Calculated properties

Task: estimate the LDA on r²SCAN+rVV10 geometries result for a freestanding (101)-oriented Hf0.5Zr0.5O2 thin film 12 cation layers thick, cut from the ferroelectric orthorhombic Pca2_1 phase (polar axis: c, ordering: alternate Hf/Zr planes, supercell: 1×2, O²⁻ transferred from negative to positive face: 1 per 74 Å²) (remark: not checked against measurements).
Answer: surface energy (mean of both faces) 1.95 J/m2, energy relative to the bulk monoclinic (P21/c) phase 416.3 meV per cation, energy of the crystal that it was cut from relative to the bulk monoclinic (P21/c) phase 43.3 meV per cation, energy change from the bare film (per pair of charges put on the faces, negative if favorable) -2.118 eV and vacuum level at the polarization's positive face minus that at its negative face 0.84 eV